DFT results

When CuPN2 (I-42d) is calculated with r2SCAN50, the computed minimum direct band gap is 7.052 eV.
We ran SCAN0 on tetragonal VN (#109) (remark: doubtful) and found that its computed minimum direct band gap is 1.396 eV.
When trigonal Hg2Be2SSe3 (#156) (on the lattice of Cd2Be2SSe3) is calculated with B3LYP, the computed minimum direct band gap is 1.360 eV.
When M-type LuTaO4 (C2/c) (-2.4% biaxial strain in the (001) plane) is calculated with r2SCAN50+SOC, the computed minimum direct band gap is 9.116 eV.
We ran WC on rhombohedral ScInS2 (#166) and found that its computed minimum direct band gap is 1.110 eV.
We ran HSE06 on triclinic Y2W2Se9 (#2) and found that its computed minimum direct band gap is 0.800 eV.
We ran mTASK on cubic Rb2AgAlBr6 (#225) and found that its computed minimum direct band gap is 2.926 eV.
We ran HISS on trigonal BaTa2O6 (#162) (-1.5% biaxial strain in the (11-20) plane) and found that its computed minimum direct band gap is 6.966 eV. As measured, unstrained BaTa2O6 (tetragonal, P4/mbm) has a band gap of 3.8 eV.